Calculations on IrVAs [#62] with r2SCAN yield a density of 11.79 g/cm³, an energy above competing phases of 139 meV/atom and a cohesive energy of 5.35 eV/atom. With r2SCAN, we obtain for AlNi2Si [#225] a density of 6.42 g/cm³, an energy above competing phases of 37 meV/atom, a cohesive energy of 4.93 eV/atom and a states at Fermi level of 0.28 per eV per atom.